Calculated properties

| Compound | System | Functional | Remark | Result |
|---|---|---|---|---|
| aqueous cleavage of the Zn-O bond of Zn(OH)(H2O)2-OZn(OH)(H2O)2 (a cluster model of an oxide of In, Ga, Zn or Sn, such as IGZO or ITO) by acid hydrolysis with H3O⁺ | 3 further explicit waters, etchant at 1 mol/L, hydrolysis | r2SCAN-D4/SMD//B3LYP-D4 | this method missed its lab check; the change with temperature is unreliable; the metal has fewer neighbors than in many solids, so may react far more easily than its film; the metal may hold too few waters; ωB97M-V's barriers on metals are below measured ones; forms with a further bridge, which can be much lower, were left out | log10 of the Eyring rate constant per bond (s⁻¹) at 80 °C and 1 M etchant 7.9; log10 of the Eyring rate constant per bond (s⁻¹) at 160 °C and 1 M etchant 8.8 |
| the aqueous oxidation of the Ga-Sb bond of Ga(OH)2(H2O)-SbH2 (a cluster model of GaSb) by H2O2 | 3 further explicit waters, etchant at 1 mol/L, multistep oxidation | ωB97M-V/SMD//B3LYP-D4 | this method missed its lab check; the change with temperature is unreliable; B3LYP-D4 and ωB97M-V disagree, so the saddle may be misplaced; probably too high, as this functional overestimates saddles with a long O-O bond; the metal has fewer neighbors than in many solids, so may react far more easily than its film; the metal may hold too few waters; ωB97M-V's barriers on metals are below measured ones | log10 of the Eyring rate constant per bond (s⁻¹) at 80 °C and 1 M etchant -4.6 |
| the aqueous cleavage of the Zn-O bond of Zn(OH)(H2O)2-OZn(OH)(H2O)2 (a cluster model of an oxide of In, Ga, Zn or Sn, such as IGZO or ITO) by H2SO4 | 3 further explicit waters, etchant at 1 mol/L, its parts already together, a path on which the metal first binds the new group | LC-ωPBE-D3(BJ)/SMD//B3LYP-D4 | this method missed its lab check; the change with temperature is unreliable; the metal has fewer neighbors than in many solids, so may react far more easily than its film; the metal may hold too few waters; ωB97M-V's barriers on metals are below measured ones; forms with a further bridge, which can be much lower, were left out | log10(k<sub>Eyring</sub>/s⁻¹) per bond at 80 °C with 1 mol/L pre-associated etchant 8.2 |
| the aqueous cleavage of the Si-O bond of Si(OH)3-OSO2OH (a cluster model of SiO2 in sulfuric acid) by H3PO4 with H3O⁺ | 3 further explicit waters, etchant at 1 mol/L, its parts already together, associative path | LC-ωPBE-D3(BJ)/SMD//B3LYP-D4 | this method missed its lab check; the change with temperature is unreliable | log10(k<sub>Eyring</sub>/s⁻¹) per bond at 80 °C with 1 mol/L pre-associated etchant 6.2; log10(k<sub>Eyring</sub>/s⁻¹) per bond at 160 °C with 1 mol/L pre-associated etchant 5.9 |
| breaking of the Si-O bond in a cluster model of SiO<sub>2</sub>, Si(OSiH<sub>3</sub>)F<sub>2</sub>-OSiH<sub>3</sub>, on reaction with H<sub>3</sub>PO<sub>4</sub> in the aqueous phase | no further explicit waters, etchant at 1 mol/L, associative path | ωB97M-V/C-PCM//B3LYP-D4 | this method missed its lab check; the change with temperature is unreliable | log10 of the Eyring rate constant per bond (s⁻¹) at 80 °C and 1 M etchant 1.9; log10 of the Eyring rate constant per bond (s⁻¹) at 160 °C and 1 M etchant 2.1 |
| aqueous cleavage of the Si-B bond of Si(OH)3-BH3⁻ (a cluster model of boron-doped silicon) by F⁻ | 3 further explicit waters, etchant at 1 mol/L, dissociative path | ωB97M-V/C-PCM//B3LYP-D4 | this method missed its lab check; the change with temperature is unreliable; continuum solvation is poor at so high a charge | log10 of the Eyring rate constant per bond (s⁻¹) at 80 °C and 1 M etchant -11.7 |
| Ge-Ge bond-breaking step in germanium etching by aqueous F⁻ (cluster model GeH<sub>2</sub>(GeH<sub>3</sub>)-GeH<sub>3</sub>) | 6 further explicit waters, etchant at 1 mol/L, direct path with no adduct | r2SCAN-D4/SMD//B3LYP-D4 | this method missed its lab check; the change with temperature is unreliable; ωB97M-V's barriers for Ge and SiGe are far above those from measured etch rates | log10 of the Eyring rate constant per bond (s⁻¹) at 80 °C and 1 M etchant -9.3 |
| H<sub>2</sub>O<sub>2</sub>-induced Ti–N bond breaking without O–O dissociation at an oxidized titanium nitride surface in water (cluster model: TiF<sub>3</sub>-NHTi(OH)<sub>3</sub>) | 3 further explicit waters, etchant at 1 mol/L, a path on which the metal first binds the new group | LC-ωPBE-D3(BJ)/SMD//B3LYP-D4 | this method missed its lab check; the change with temperature is unreliable; the metal has fewer neighbors than in many solids, so may react far more easily than its film; the metal may hold too few waters; ωB97M-V's barriers on metals are below measured ones; forms with a further bridge, which can be much lower, were left out | log10 of the Eyring rate constant per bond (s⁻¹) at 80 °C and 1 M etchant 8.9 |
| reaction of H<sub>2</sub>O<sub>2</sub> with Sc(OH)F(H<sub>2</sub>O)–OSc(OH)<sub>2</sub>(H<sub>2</sub>O) (model compound for Sc<sub>2</sub>O<sub>3</sub>) in water that cleaves the Sc–O linkage but not the reagent's O–O bond | 3 further explicit waters, etchant at 1 mol/L, a path on which the metal first binds the new group | r2SCAN-D4/SMD//B3LYP-D4 | this method missed its lab check; the change with temperature is unreliable; the metal has fewer neighbors than in many solids, so may react far more easily than its film; the metal may hold too few waters; ωB97M-V's barriers on metals are below measured ones; forms with a further bridge, which can be much lower, were left out | log10 of the Eyring rate constant per bond (s⁻¹) at 80 °C and 1 M etchant 6.8 |
| Si–Si cleavage step in silicon wet etching by aqueous HF with H<sub>3</sub>O⁺ (cluster model SiHF<sub>2</sub>-SiH<sub>3</sub>) | 3 further explicit waters, etchant at 1 mol/L, its parts already together, associative path | ωB97M-V/C-PCM//B3LYP-D4 | this method missed its lab check; the change with temperature is unreliable | log10(k<sub>Eyring</sub>/s⁻¹) per bond at 80 °C with 1 mol/L pre-associated etchant -9.0 |
| wet-etch reaction in which aqueous OH⁻ breaks the Si-Si bond of silicon modeled as a Si(SiH<sub>3</sub>)F<sub>2</sub>-SiH<sub>3</sub> cluster | 4 further explicit waters, etchant at 1 mol/L, associative path | PBE0-D3(BJ)/SMD//B3LYP-D4 | this method missed its lab check; the change with temperature is unreliable | log10 of the Eyring rate constant per bond (s⁻¹) at 80 °C and 1 M etchant 6.7 |
| aqueous OH⁻ attack on the Si-H bond of Si(SiH<sub>3</sub>)<sub>2</sub>F-H, a cluster model of silicon, in the presence of N(CH<sub>3</sub>)<sub>4</sub>⁺ | 3 further explicit waters, etchant at 1 mol/L, its parts already together, associative path | r2SCAN-D4/SMD//B3LYP-D4 | this method missed its lab check; the change with temperature is unreliable | log10(k<sub>Eyring</sub>/s⁻¹) per bond at 80 °C with 1 mol/L pre-associated etchant 8.0 |
| Si–N bond-breaking reaction between OH⁻ and a cluster mimicking silicon nitride (Si(NH<sub>2</sub>)<sub>2</sub>(OH)-NHSiH<sub>3</sub>) under aqueous conditions | 2 further explicit waters, etchant at 1 mol/L, associative path | ωB97M-V/C-PCM//B3LYP-D4 | this method missed its lab check; the change with temperature is unreliable; ωB97M-V's Si-N barriers are far below those from measured etch rates | log10 of the Eyring rate constant per bond (s⁻¹) at 80 °C and 1 M etchant 3.8 |
| the aqueous oxidation of the Si-Si bond of Si(OH)3-Si(OH)3 (a cluster model of silicon) by H2O2 | 3 further explicit waters, etchant at 1 mol/L, multistep oxidation | LC-ωPBE-D3(BJ)/SMD//B3LYP-D4 | this method missed its lab check; the change with temperature is unreliable | log10 of the Eyring rate constant per bond (s⁻¹) at 80 °C and 1 M etchant -5.0 |
| cleavage of the Ge–Si bond by aqueous HF<sub>2</sub>⁻ in the GeH<sub>2</sub>F-SiH<sub>3</sub> cluster model of SiGe | 3 further explicit waters, etchant at 1 mol/L, associative path | ωB97M-V/C-PCM//B3LYP-D4 | this method missed its lab check; the change with temperature is unreliable; rough, as its top isn't a saddle; ωB97M-V's barriers for Ge and SiGe are far above those from measured etch rates | log10 of the Eyring rate constant per bond (s⁻¹) at 80 °C and 1 M etchant -11.6 |
| aq. H<sub>2</sub>SO<sub>5</sub> oxidation of Ge(OH)<sub>3</sub>-SiH<sub>3</sub> (Ge-Si bond, SiGe cluster model) | 3 further explicit waters, etchant at 1 mol/L, its parts already together, multistep oxidation | LC-ωPBE-D3(BJ)/SMD//B3LYP-D4 | this method missed its lab check; the change with temperature is unreliable; ωB97M-V's barriers for Ge and SiGe are far above those from measured etch rates | log10(k<sub>Eyring</sub>/s⁻¹) per bond at 80 °C with 1 mol/L pre-associated etchant -0.5; log10(k<sub>Eyring</sub>/s⁻¹) per bond at 130 °C with 1 mol/L pre-associated etchant 0.1 |
| Si–O scission in Si(OH)<sub>2</sub>F-OH(aq) by F⁻(aq) | 3 further explicit waters, etchant at 1 mol/L, associative path | ωB97M-V/C-PCM//B3LYP-D4 | this method missed its lab check | log10 of the Eyring rate constant per bond (s⁻¹) at 25 °C and 1 M etchant 0.7 |
| Ge(GeH<sub>3</sub>)(OH)F-GeH<sub>3</sub> + H<sub>2</sub>O<sub>2</sub> reaction in water (Ge–Ge bond oxidation, Ge cluster model) | 3 further explicit waters, etchant at 1 mol/L, multistep oxidation | ωB97M-V/C-PCM//B3LYP-D4 | this method missed its lab check; the change with temperature is unreliable; ωB97M-V's barriers for Ge and SiGe are far above those from measured etch rates | log10 of the Eyring rate constant per bond (s⁻¹) at 80 °C and 1 M etchant -5.4 |
| wet-etch reaction in which aqueous OH⁻ breaks the Si-Si bond of silicon modeled as a Si(SiH<sub>3</sub>)<sub>3</sub>-SiH<sub>3</sub> cluster | 3 further explicit waters, etchant at 1 mol/L, associative path | PBE0-D3(BJ)/SMD//B3LYP-D4 | this method missed its lab check; the change with temperature is unreliable | log10 of the Eyring rate constant per bond (s⁻¹) at 80 °C and 1 M etchant 2.1 |
| cleavage of the Si–O bond by aqueous OH⁻ in the Si(OSiH<sub>3</sub>)F<sub>2</sub>-OSiH<sub>3</sub> cluster model of SiO<sub>2</sub> | 4 further explicit waters, etchant at 1 mol/L, associative path | LC-ωPBE-D3(BJ)/SMD//B3LYP-D4 | this method missed its lab check; the change with temperature is unreliable | log10 of the Eyring rate constant per bond (s⁻¹) at 80 °C and 1 M etchant 2.8 |
| the aqueous cleavage of the Ge-Si bond of Ge(SiH3)2(OH)-SiH3 (a cluster model of SiGe) by HF with H3O⁺ | 3 further explicit waters, etchant at 1 mol/L, its parts already together, direct path with no adduct | ωB97M-V/C-PCM//B3LYP-D4 | this method missed its lab check; the change with temperature is unreliable; ωB97M-V's barriers for Ge and SiGe are far above those from measured etch rates | log10(k<sub>Eyring</sub>/s⁻¹) per bond at 80 °C with 1 mol/L pre-associated etchant -13.9 |
| F⁻-induced Si–N bond scission in the SiCN model cluster Si(OH)<sub>3</sub>-N(CH<sub>3</sub>)SiH<sub>3</sub> in water | 3 further explicit waters, etchant at 1 mol/L, associative path | r2SCAN-D4/SMD//B3LYP-D4 | this method missed its lab check; the change with temperature is unreliable; ωB97M-V's Si-N barriers are far below those from measured etch rates | log10 of the Eyring rate constant per bond (s⁻¹) at 80 °C and 1 M etchant 3.8 |
| Ge–O bond cleavage in GeH<sub>3</sub>-OH by HF with H<sub>3</sub>O⁺ in aqueous solution | 3 further explicit waters, etchant at 1 mol/L, its parts already together, associative path | ωB97M-V/C-PCM//B3LYP-D4 | this method missed its lab check; the change with temperature is unreliable | log10(k<sub>Eyring</sub>/s⁻¹) per bond at 80 °C with 1 mol/L pre-associated etchant 10.1 |
| breaking of the Si-O bond in a cluster model of SiO<sub>2</sub>, Si(OH)<sub>3</sub>-OSiH<sub>3</sub>, on reaction with H<sub>3</sub>PO<sub>4</sub> in the aqueous phase | 2 further explicit waters, etchant at 1 mol/L, associative path | PBE0-D3(BJ)/SMD//B3LYP-D4 | this method missed its lab check; the change with temperature is unreliable | log10 of the Eyring rate constant per bond (s⁻¹) at 80 °C and 1 M etchant 1.9; log10 of the Eyring rate constant per bond (s⁻¹) at 160 °C and 1 M etchant 2.0 |